Calculated properties

YZnSn2, (100) film, about 9 Å thick, with In for the outermost Sn / HSE06 / density of states within about 0.2 eV of the Fermi level 0.406 states/eV per atom
MnFe2Ni3 (space group C2/m) / PBEsol (remark: doubtful) / density of states within about 0.2 eV of the Fermi level 1.292 states/eV per atom / spin polarisation near the Fermi level -31.93 % / largest spin moment on one atom 2.271 μB
Zn2IrTi (space group F-43m, no. 216), (110) surface plane, 8.6 Å film / HSE06 (remark: doubtful: the cells may differ in a second way, such as a distortion that only some of them made, so their differences needn't come from the stated change) / density of states within about 0.2 eV of the Fermi level 0.404 states/eV per atom
Al2Co2Ti (space group I4mm, no. 107), (100) surface plane, 11.2 Å film / SOGGA / density of states within about 0.2 eV of the Fermi level 0.914 states/eV per atom / spin polarisation near the Fermi level -7.31 % / largest spin moment on one atom 1.452 μB